Ra3SeS2 (P-3m1) by r²SCAN+rVV10 -> average Bader charge of Ra 1.49 e, average Bader charge of Se -1.46 e, average Bader charge of S -1.50 e
V2NiB2 (P4/mbm) by r2SCAN meta-GGA -> average Bader charge of V 1.23 e, average Bader charge of Ni -0.42 e, average Bader charge of B -1.02 e
Mn3Rh3Pt2 (Cmmm) by r2SCAN meta-GGA -> average Bader charge of Mn 0.90 e, average Bader charge of Rh -0.33 e, average Bader charge of Pt -0.85 e
C12H4Cl4S4 (P2_1/c) by r²SCAN+rVV10 -> average Bader charge of C 0.00 e, average Bader charge of H 0.12 e, average Bader charge of S 0.10 e, average Bader charge of Cl -0.22 e
Tl4PbCl6 (R-3c) by r²SCAN+rVV10 -> average Bader charge of Tl 0.75 e, average Bader charge of Pb 1.27 e, average Bader charge of Cl -0.71 e
PdSnTe4 (P2/m) by r²SCAN+rVV10 -> average Bader charge of Pd -0.13 e, average Bader charge of Sn 0.73 e, average Bader charge of Te -0.15 e
HfZr3O8 (P-1) by r2SCAN meta-GGA -> average Bader charge of Hf 2.73 e, average Bader charge of Zr 2.69 e, average Bader charge of O -1.35 e
Ba4MnSb3O12 (Im-3m) by r²SCAN+U -> average Bader charge of Ba 1.60 e, average Bader charge of Mn 1.59 e, average Bader charge of Sb 2.79 e, average Bader charge of O -1.36 e
Ag4Au8Ga (Pmm2) by r2SCAN meta-GGA -> average Bader charge of Ag 0.26 e, average Bader charge of Au -0.22 e, average Bader charge of Ga 0.72 e
MnGaAm2O6 (P2_1/c) by r²SCAN+U -> average Bader charge of Mn 1.80 e, average Bader charge of Ga 1.98 e, average Bader charge of Am 2.09 e, average Bader charge of O -1.33 e
LiYPt2Ga2 (P-3m1) by r2SCAN meta-GGA -> average Bader charge of Li 0.86 e, average Bader charge of Y 1.84 e, average Bader charge of Pt -1.67 e, average Bader charge of Ga 0.31 e
Sc3Ga3Si (Imm2) by r2SCAN meta-GGA -> average Bader charge of Sc 1.49 e, average Bader charge of Ga -1.11 e, average Bader charge of Si -1.14 e
C6H6Cl2FeN2S2 (C2/c) by r²SCAN+rVV10 -> average Bader charge of Fe 1.39 e, average Bader charge of C 0.20 e, average Bader charge of N -1.32 e, average Bader charge of H 0.13 e, average Bader charge of S 0.36 e, average Bader charge of Cl -0.71 e
SrFePuO6 (P-31c) by r²SCAN+U -> average Bader charge of Sr 1.71 e, average Bader charge of Fe 1.92 e, average Bader charge of Pu 2.75 e, average Bader charge of O -1.06 e
ordered K0.5Na0.5CaCl3 (R3) by r²SCAN+rVV10 -> average Bader charge of K 0.86 e, average Bader charge of Na 0.89 e, average Bader charge of Ca 1.60 e, average Bader charge of Cl -0.83 e
Ti2Te2S (P2_1/m) by r2SCAN meta-GGA -> average Bader charge of Ti 1.50 e, average Bader charge of Te -0.87 e, average Bader charge of S -1.26 e
Cu3AsTe4 (Pmn2_1) by r²SCAN+rVV10 -> average Bader charge of Cu 0.19 e, average Bader charge of As 0.03 e, average Bader charge of Te -0.15 e
C16H8F3I3N2 (Pc) by r²SCAN+rVV10 -> average Bader charge of C 0.21 e, average Bader charge of H 0.08 e, average Bader charge of N -1.31 e, average Bader charge of I 0.26 e, average Bader charge of F -0.70 e
Ti3Fe2Co (P4/mmm) by r2SCAN meta-GGA -> average Bader charge of Ti 1.28 e, average Bader charge of Fe -1.28 e, average Bader charge of Co -1.27 e
RuRhSi2 (Cm) by r2SCAN meta-GGA -> average Bader charge of Ru -0.73 e, average Bader charge of Rh -0.82 e, average Bader charge of Si 0.77 e
Y2CuGe2O8 (Cm) by r²SCAN+U -> average Bader charge of Y 2.30 e, average Bader charge of Cu 1.17 e, average Bader charge of Ge 2.46 e, average Bader charge of O -1.34 e
FeOCl-type zirconium chloronitride by r²SCAN+rVV10 -> average Bader charge of Zr 2.40 e, average Bader charge of N -1.70 e, average Bader charge of Cl -0.70 e
Cs4Zn3F10 (Cmce) by r2SCAN meta-GGA -> average Bader charge of Cs 0.92 e, average Bader charge of Zn 1.48 e, average Bader charge of F -0.81 e
KCOF3 (P21/c) by r2SCAN meta-GGA -> average Bader charge of K 0.92 e, average Bader charge of C 2.44 e, average Bader charge of O -1.34 e, average Bader charge of F -0.67 e
Ca2NiPd3Ge4 (P-4m2) by r2SCAN meta-GGA -> average Bader charge of Ca 1.44 e, average Bader charge of Ni -0.24 e, average Bader charge of Pd -0.81 e, average Bader charge of Ge -0.05 e
KAgMnBr6 (P312) by r²SCAN+U+rVV10 -> average Bader charge of K 0.85 e, average Bader charge of Ag 0.73 e, average Bader charge of Mn 1.38 e, average Bader charge of Br -0.50 e
Pd2Pt2Cu (R-3m) by r2SCAN meta-GGA -> average Bader charge of Pd 0.00 e, average Bader charge of Pt -0.19 e, average Bader charge of Cu 0.37 e
PrSi2 (I41/amd) by r2SCAN meta-GGA -> average Bader charge of Pr 1.44 e, average Bader charge of Si -0.72 e
Mn6CoNi (P4/mmm) by r2SCAN meta-GGA -> average Bader charge of Mn 0.22 e, average Bader charge of Co -0.61 e, average Bader charge of Ni -0.72 e
TiTa2Nb3 (C2/m) by r2SCAN meta-GGA -> average Bader charge of Ti 1.00 e, average Bader charge of Ta -0.39 e, average Bader charge of Nb -0.08 e
Fr2CuAsBr6 (Fm-3m) by r²SCAN+rVV10 -> average Bader charge of Fr 0.85 e, average Bader charge of Cu 0.67 e, average Bader charge of As 0.95 e, average Bader charge of Br -0.55 e
Nb2RhSi2 (C2/m) by r2SCAN meta-GGA -> average Bader charge of Nb 1.06 e, average Bader charge of Rh -1.40 e, average Bader charge of Si -0.36 e